Computed values

PtGeTe (Pca21), (010) surface, 6.3 Å film by HSE06 -> ionization potential 5.41 eV
KBaHgSb (#216), (110) surface, film 11.6 angstroms in thickness by r²SCAN+rVV10 -> ionization potential 3.01 eV